Simulation summary

- amorphous Al2O3 with a surface OH density of 7.2 nm⁻², C atom (in a molecule with no bond to the surface; bonded to O and Ru; one of 3 alike) of intact adsorbed tricarbonyl(1,3-cyclohexadiene)ruthenium, surface concentration Γ = 0.90 nm⁻²: r2SCAN ΔSCF on r2SCAN+rVV10 geometries (remark: not checked against measurements; one small patch, and a learned potential made the glass; the surface is metastable, as it has a lower form) core-level C 1s binding-energy shift (relative to C bonded to O and Ru in gaseous Ru(chd)(CO)3) -0.22 eV, initial-state part of the C 1s shift (relative to C bonded to O and Ru in gaseous Ru(chd)(CO)3) 0.61 eV, final-state (screening) part of the C 1s shift (relative to C bonded to O and Ru in gaseous Ru(chd)(CO)3) -0.83 eV
- NH3 adsorbed on the (111) surface of iridium precovered with 1.9 hfac per nm², 1.61 nm² cell, hfac: hexafluoroacetylacetonate: rev-vdW-DF2 shortest N–Ir bond length between adsorbate and surface 2.13 angstrom, N–H bond distance in the adsorbate 1.03 angstrom
- the reaction W((CH3)3CN)* → W* + (CH3)3CN* on W(110): harmonic transition-state theory on r2SCAN+rVV10//rev-vdW-DF2 (remark: the same calculation in rev-vdW-DF2 missed its lab check on barriers; a bond is so stretched that an adsorbate may be little more than its pieces; a ligand is bound by another atom than usual) base-10 logarithm of the forward reaction rate constant in s⁻¹ at 200 °C 3.3, base-10 logarithm of the forward reaction rate constant in s⁻¹ at 300 °C 4.9
- HfB2 (space group P6/mmm), Mn migration by the vacancy mechanism, on Hf's site, paired with a vacancy of Hf: r2SCAN (remark: this method missed its lab check; may not be converged with the cell's size) activation energy of diffusion at a fixed vacancy concentration 5.58 eV
- Si(100)-(2×1), with one OH and one H on each dimer, and every OH on the same side of the row, band of the Si-O stretch of OH bonded to Si (2 modes per cell) at the reacting site before the step O-H* + O-MoO2Cl* → (O)2MoO2* + HCl (earlier: MoO2Cl2 binds at O-H and loses Cl as HCl), 1.2 nm² cell: PBEsol (remark: another conformer than in r2SCAN+rVV10) average length of the stretching bonds 1.665 angstrom
- amorphous 3:2:1 indium-gallium-zinc oxide, O atom (bonded to 3 In and 1 Zn; 3.33 Å from the defect) at an O vacancy holding one H (charge -1; as H on metal; the missing O was bonded to 1 In, 1 Ga and 2 Zn; nearest metals Ga at 1.8 Å, Zn at 1.8 Å, In at 2.4 Å, Zn at 2.4 Å and Ga at 2.6 Å): HSE06 on r2SCAN geometries (remark: such values missed their lab check; a learned potential made the glass; it may ionize in a larger cell; metals trap two of the electrons, and in HSE06 such forms are almost never as stable as charge +1) ¹⁷O QCC (C_Q) -2.51 MHz
- amorphous oxide of In and Ga in the atomic ratio 1:2, O atom (neighbours Ga at 1.83 Å (which has 4 O), Ga at 1.85 Å (4 O), In at 2.09 Å (6 O); 3.5 Å from the defect) at an O vacancy (charge +2; the missing O was bonded to 1 In and 2 Ga; nearest metals In at 2.4 Å, Ga at 2.5 Å, Ga at 2.6 Å, Ga at 2.8 Å and Ga at 3.2 Å): LAK with a full core hole on r2SCAN geometries (remark: such values missed their lab check; a learned potential made the glass; includes a lasting rearrangement of the glass) defect-induced shift of the same atom's O K-edge onset -0.52 eV, O K-edge absorption centroid shift relative to the same atom without the defect -0.04 eV
- ZrSiO4 (space group I41/amd), vacancy of O next to interstitial H, charge -2, spin 1/2, about C1 symmetry, nucleus: Zr with 1 H at 1.87 Å and 6 O at 2.23 to 2.66 Å, with the most spin: DD-PBE0 on HSE06 geometries N↑ − N↓ in the atom's Voronoi cell 0.406 electrons